When SbAsP₂ [Cm, no. 8] is calculated with r2SCAN and r2SCAN+rVV10, the static k value is 19.9.
We ran r2SCAN+rVV10 on AlAsO₃ [R-3, no. 148] (300 K) and found that its phonon frequency below which 50% of the heat is carried is 70 cm⁻¹ and its phonon frequency below which 90% of the heat is carried is 186 cm⁻¹.
When electrons in LiReO2F4 [P-421m] is calculated with HSE06 + SOC (remark: The electrons are so heavy that they may hop rather than move in bands, which the calculation assumes), the thermoelectric power (TEP) at 900 K with doping of 1e+18 per cubic centimetre is -875 μV K⁻¹, the thermoelectric power (TEP) at 900 K with doping of 1e+19 per cubic centimetre is -676 μV K⁻¹, the thermoelectric power (TEP) at 900 K with doping of 1e+20 per cubic centimetre is -478 μV K⁻¹ and the thermoelectric power (TEP) at 900 K with doping of 1e+21 per cubic centimetre is -277 μV K⁻¹.
When rhombohedral Fe₃B₇O₁₃Cl (300 K) is calculated with r2SCAN+U, the 50% quantile of the κL-weighted phonon frequency distribution for a 100 nm grain size is 91 cm⁻¹ and the 90% quantile of the κL-weighted phonon frequency distribution for a 100 nm grain size is 332 cm⁻¹.